{"compound": "unsupported (110) nanosheet comprising 6 cationic layers of t-HfO₂ (P42/nmc)", "system": "orientation given for a 3.6 × 3.6 × 5.2 Å bulk cell, each surface carrying 1 adsorbed H₂O per 26 Å²", "method": "HSE06 on r2SCAN+rVV10 geometries", "remark": "the same calculation in r2SCAN+rVV10 missed its lab check; it may have no barrier to the lower form; only metastable", "γ_surf (mean of both faces, relative to the crystal and free H2O at 0 K) [J/m2]": 0.8}
{"compound": "unsupported (110) nanosheet comprising 6 cationic layers of t-Hf₀.₅Zr₀.₅O₂ (P42/nmc)", "system": "hkl for a 3.6 × 3.6 × 5.2 Å cell, Hf/Zr planes alternating, 1 × (O → 2 F) per face per 26 Å²", "method": "r2SCAN+rVV10", "remark": "not checked against measurements; it may have no barrier to the lower form; only metastable", "γ_surf (mean of both faces, relative to the crystal and free HF and H2O at 0 K) [J/m2]": 0.5, "relative energy (references: monoclinic P21/c bulk, free HF and free H₂O, 0 K) [meV per cation]": 223.1, "ΔE_rxn per O exchanged for 2 F (clean-slab reference, HF consumed, H₂O formed, negative if favored) [eV]": -2.819, "excess energy over the most stable geometry identified for the same slab [meV per cation]": 130, "absolute value of the vacuum-level discontinuity across the film [eV]": 0.06, "ionization potential change ΔI compared with the bare slab (bulk valence band top to vacuum level, both faces averaged) [eV]": 0.41}
{"compound": "free-standing (101) slab of monoclinic (P21/c) ZrO₂ with 8 cation layers", "system": "clean slab", "method": "r2SCAN+rVV10", "remark": "not checked against measurements", "γ_surf (mean of both faces) [J/m2]": 1.9, "ΔE vs. bulk monoclinic (P21/c) [meV per cation]": 624.8, "absolute value of the vacuum-level discontinuity across the film [eV]": 0.01}